According to PBEsol + Boltzmann transport with a constant mean free path, SrPdCd2 (No. 63) (r²SCAN meta-GGA geometry, axes labelled b, c, a from longest to shortest) (remark: not checked against measurements) has an orbital contribution to the transverse MR ratio (3-axis avg., B·λ = 100 T·nm) of 2.8 %, an orbital contribution to the transverse MR ratio (3-axis avg., B·λ = 1000 T·nm) of 63 %, a longitudinal orbital magnetoresistance Δρ/ρ at Bℓ = 100 T nm, averaged over three axes of 1.2 % and a longitudinal orbital magnetoresistance Δρ/ρ at Bℓ = 1000 T nm, averaged over three axes of 20 %.